SnGa2GeP4 (Fmm2)
functional: HSE06
electronic density of states near the Fermi level (within about 0.2 eV): 0.192 states/eV per atom